At the RPBE ΔSCF on r2SCAN+rVV10 geometries level, a P atom (bonded to 3 O and C) of intact adsorbed BuPO3H2 on bare Mo(110) (coverage 0.65 per nm²) (remark: its lab check passed, but had no case like this) shows a P 2p3/2 core-level binding energy (CLBE, Fermi-level reference, aligned to one measured peak) of 134.21 eV.

At the r2SCAN ΔSCF on r2SCAN+rVV10 geometries level, a surface P atom (bonded to H and 3 In; 0.4 Å below the adsorbate-free surface's top heavy atom) beside the adsorbed product of the step H2 → H* + H* (H2 dissociates at a bond to H) on clean (110)-oriented InP surface (adsorbed at a surface density of 0.68 × 10¹⁴ per cm²) (remark: its lab check passed, but had no case like this; the product may have lower forms) shows a P 2p3/2 core-level binding energy (CLBE, from the surface's pre-adsorption vacuum level, aligned to one measured peak) of 134.10 eV, a P 2p3/2 BE shift from the substrate signal of 0.77 eV, a P 2p3/2 core-level shift excluding final-state screening, relative to the same line of the substrate of 0.30 eV and a relaxation contribution to the P 2p3/2 chemical shift with respect to the substrate peak of 0.47 eV.